Simulation summary

1. K2Li4AsSb (Pmm2): AM05 calculated widest gap near the Fermi level 0.723 eV, calculated gap between filled and empty levels 0.723 eV